Calculated properties

| Compound | Space group | System | expt. | Theory | Result |
|---|---|---|---|---|---|
| LuF3 | P-3m1 | - | LuF3 (Pnma): density = 8.44 g/cm³ | r²SCAN | density ρ 6.971 g/cm^3; mean distance to the closest neighbouring atom 2.207 Å; a-axis lattice constant 3.866 Å; c lattice constant 4.268 Å; shortest distance between lutetium and a neighbouring atom 2.134 Å |
| TaNiSi | F-43m | +1% (001) biaxial strain | - | r²SCAN | density ρ 9.867 g/cm^3; mean distance to the closest neighbouring atom 2.446 Å; smallest first-neighbour distance of nickel 2.446 Å; distance from Ni to its farthest first-shell neighbor 2.446 Å; strain perpendicular to the (001) plane -0.978 % |
| CaSc2HfO6 | R-3 | - | - | r²SCAN | density ρ 4.810 g/cm^3; mean distance to the closest neighbouring atom 2.090 Å; a-axis lattice constant 5.443 Å; c lattice constant 16.33 Å; mean bond length between the Ca site and its 6 nearest neighbours 2.385 Å |
| RuCuIn | P4/nmm | - | - | r²SCAN | density ρ 10.26 g/cm^3; mean distance to the closest neighbouring atom 2.608 Å; a-axis lattice constant 2.950 Å; c lattice constant 10.39 Å; mean bond length between the In site and its 14 nearest neighbours 2.924 Å |
| In2SSe2 | Imm2 | - | - | r²SCAN | density ρ 4.805 g/cm^3; mean distance to the closest neighbouring atom 2.494 Å; a-axis lattice constant 4.107 Å; cell length b 12.22 Å; c lattice constant 5.780 Å; mean bond length between the In site and its 4 nearest neighbours 2.581 Å |
| ordered InP0.5As0.5 | P21/m | - | - | r²SCAN | density ρ 5.081 g/cm^3; mean distance to the closest neighbouring atom 2.457 Å; a-axis lattice constant 7.336 Å; cell length b 4.236 Å; c lattice constant 7.467 Å; lattice angle β of the conventional cell 109.1 deg |
| TiPdPb | F-43m | - | - | r²SCAN | density ρ 9.717 g/cm^3; mean distance to the closest neighbouring atom 2.717 Å; a-axis lattice constant 6.275 Å; mean bond length between the Pb site and its 4 nearest neighbours 2.717 Å |
| Sr3Mn2O8 | R-3m | - | - | HSE | density ρ 4.644 g/cm^3; mean distance to the closest neighbouring atom 1.856 Å; a-axis lattice constant 5.546 Å; c lattice constant 20.17 Å; mean bond length at the Sr site for 6-fold coordination 2.646 Å |
| Mo2Al | Cmcm | - | - | r²SCAN | density ρ 7.878 g/cm^3; mean distance to the closest neighbouring atom 2.662 Å; a-axis lattice constant 4.468 Å; cell length b 9.162 Å; c lattice constant 4.508 Å; mean first-shell distance at the Mo site 2.827 Å |
| Rb2K3LiO2Te | Pmm2 | - | - | r²SCAN | density ρ 2.756 g/cm^3; mean distance to the closest neighbouring atom 2.526 Å; a-axis lattice constant 5.304 Å; cell length b 5.450 Å; c lattice constant 9.480 Å; mean bond length between the Li site and its 2 nearest neighbours 1.771 Å |
| NbZr2TiN4 | Pmm2 | - | - | r²SCAN | density ρ 7.126 g/cm^3; mean distance to the closest neighbouring atom 2.207 Å; a-axis lattice constant 3.069 Å; cell length b 5.414 Å; c lattice constant 5.319 Å; mean bond length between the Nb site and its 6 nearest neighbours 2.201 Å |
| Cd2HgZn3Te6 | P3m1 | - | - | HSE | density ρ 5.976 g/cm^3; mean distance to the closest neighbouring atom 2.717 Å; a-axis lattice constant 4.488 Å; c lattice constant 22.10 Å; mean bond length between the Te site and its 4 nearest neighbours 2.755 Å |
| Y3TeS2 | P-3m1 | - | - | r²SCAN | density ρ 5.360 g/cm^3; mean distance to the closest neighbouring atom 2.809 Å; a-axis lattice constant 4.045 Å; c lattice constant 10.02 Å; mean bond length between the Y site and its 6 nearest neighbours 2.879 Å |
| ordered Mg0.75Hg0.25Se | P-43m | - | - | r²SCAN | density ρ 4.534 g/cm^3; mean distance to the closest neighbouring atom 2.585 Å; a-axis lattice constant 5.999 Å; mean bond length at the Mg site for 4-fold coordination 2.571 Å; mean bond length at the Hg site for 4-fold coordination 2.682 Å |
| AlIn2AuO6 | P-1 | - | - | r²SCAN | density ρ 8.103 g/cm^3; mean distance to the closest neighbouring atom 1.973 Å; a-axis lattice constant 3.187 Å; cell length b 5.289 Å; c lattice constant 6.823 Å; mean bond length between the Al site and its 6 nearest neighbours 1.987 Å |
| SrSiF6 | Fm-3m | - | - | r²SCAN | density ρ 2.769 g/cm^3; mean distance to the closest neighbouring atom 1.781 Å; a-axis lattice constant 8.198 Å; mean bond length between the Sr site and its 6 nearest neighbours 2.407 Å |
| Ti3SnO8 | Immm | - | - | r²SCAN | density ρ 4.984 g/cm^3; mean distance to the closest neighbouring atom 1.962 Å; a-axis lattice constant 6.032 Å; cell length b 6.564 Å; c lattice constant 6.568 Å; mean bond length at the Ti site for 6-fold coordination 1.967 Å |
| CoPt3Si8 | Cmmm | - | - | r²SCAN | density ρ 8.000 g/cm^3; mean distance to the closest neighbouring atom 2.377 Å; a-axis lattice constant 7.991 Å; cell length b 11.39 Å; c lattice constant 3.963 Å; mean bond length between the Pt site and its 8 nearest neighbours 2.484 Å |
| ScHfZnSn | P4mm | - | - | r²SCAN | density ρ 8.442 g/cm^3; mean distance to the closest neighbouring atom 2.946 Å; a-axis lattice constant 3.123 Å; c lattice constant 8.217 Å; mean bond length between the Sn site and its 12 nearest neighbours 3.143 Å |
| Sc6TeS12 | R-3 | - | - | r²SCAN | density ρ 3.275 g/cm^3; mean distance to the closest neighbouring atom 2.534 Å; a-axis lattice constant 11.31 Å; c lattice constant 10.74 Å; mean first-shell distance at the S site 2.612 Å |
| ScGaIn2S6 | Pm | - | - | GGA-PBEsol | density ρ 3.726 g/cm^3; mean distance to the closest neighbouring atom 2.371 Å; a-axis lattice constant 6.122 Å; cell length b 3.775 Å; lattice angle β of the conventional cell 94.63 deg; mean bond length between the In site and its 6 nearest neighbours 2.715 Å |
| TiTa2W3N6 | P3m1 | - | - | r²SCAN | density ρ 14.04 g/cm^3; mean distance to the closest neighbouring atom 2.178 Å; a-axis lattice constant 2.891 Å; c lattice constant 17.07 Å; mean bond length between the W site and its 6 nearest neighbours 2.182 Å |
| Hf3Zn2Ga | P4/mmm | - | - | r²SCAN | density ρ 11.44 g/cm^3; mean distance to the closest neighbouring atom 2.867 Å; a-axis lattice constant 3.082 Å; c lattice constant 11.24 Å; mean bond length between the Ga site and its 12 nearest neighbours 2.957 Å |
| Ge2Sn2S3Te | Amm2 | - | - | rVV10 | density ρ 4.901 g/cm^3; mean distance to the closest neighbouring atom 2.597 Å; a-axis lattice constant 8.416 Å; cell length b 4.187 Å; c lattice constant 11.66 Å; mean bond length between the Ge site and its 5 nearest neighbours 2.888 Å |